8H-SiC, biaxially strained by -2.4% in the (11-20) plane
functional: DFT (PBEsol)
mh* (harmonic average over directions): 0.584 m_0
strain energy: 21.97 meV/atom
average in-plane stress (tensile positive): -13.72 GPa
experimental value: SiC (6H, P63mc): hole mass = 1 m_e (p-type, Hall measurements)